Computed values

[r2SCAN+rVV10 with HSE06 band edges] Zn2SnO4 (001) [Imma] [spinel (100)] with an Ir3Ge7 (100) [Im-3m] overlayer (remark: this method failed a lab check: a barrier's change between two metals on one substrate): barrier height ΦBn = -0.05 eV, barrier height ΦBp = 2.87 eV
[r2SCAN+rVV10 with HSE06 band edges] SrTiN2 (001) [P4/nmm] with a FeCo (110) [Pm-3m] overlayer (remark: this method failed a lab check: a barrier's change between two metals on one substrate): barrier height ΦBn = 0.48 eV, barrier height ΦBp = 1.43 eV
[r2SCAN+rVV10 with HSE06 band edges] SrNb2O6 (010) [P21/c]/ZnS (110) [F-43m] heterostructure: barrier height for holes going from SrNb2O6 to ZnS = -1.85 eV, barrier height for electrons going from ZnS to SrNb2O6 = -0.74 eV
[HSE06+SOC] InAs0.1875Sb0.8125/InSb grown on InSb(001) (remark: a layer has next to no gap): barrier height for electrons going from InAs0.1875Sb0.8125 to InSb = 0.224 eV, barrier height for holes going from InAs0.1875Sb0.8125 to InSb = -0.017 eV, calculated bandgap of InAs0.1875Sb0.8125 = -0.130 eV, calculated bandgap of InSb = 0.077 eV
[HSE06+SOC] Al0.625Ga0.375N/Al0.9375Ga0.0625N grown on Al0.9375Ga0.0625N(10−10) (remark: this method failed a lab check: barrier for holes): barrier height for holes going from Al0.625Ga0.375N to Al0.9375Ga0.0625N = 0.321 eV
[r2SCAN with HSE06 band edges] β-Ga2O3 (100)/NbCo2Ga interface (remark: this method failed its lab check): barrier height ΦBn = 0.83 eV, barrier height ΦBp = 3.35 eV
[r2SCAN+rVV10] PtSSe on HfNI: interface binding energy = 14.95 meV/Å², interfacial distance = 3.658 Å, dipole-induced potential step at the interface = 0.143 eV
[r2SCAN with HSE06 band edges] InGaP2 (001)/Sr interface (remark: this method failed a lab check: a barrier's change between two contacts on one III–V crystal; this method failed a lab check: a barrier's change between two nitrides or other such compounds on Si or Ge): barrier height ΦBn = 0.84 eV, barrier height ΦBp = 0.89 eV
[r2SCAN+rVV10 with HSE06 band edges] In2Se3-tet/HfS3 vdW heterojunction: barrier height for electrons going from HfS3 to In2Se3-tet = 0.627 eV
[dielectric-dependent PBE0] interface between amorphous Ti0.8Tb0.2O1.16N0.5 and GaN (remark: a learned potential made the glass; 4f levels left out): calculated insulator band gap = 3.206 eV
[a dielectric-dependent hybrid+SOC] NaTaO3/YScO3 on SrTiO3(001): barrier height for holes going from NaTaO3 to YScO3 = -0.290 eV, calculated bandgap of NaTaO3 = 4.452 eV, calculated bandgap of YScO3 = 6.835 eV
[r2SCAN with HSE06 band edges] crystalline Ru3Nb deposited on amorphous ZrO2, with 4.5 interfacial O atoms per nm² (remark: a learned potential made the glass; doubtful): barrier height ΦBp = 3.359 eV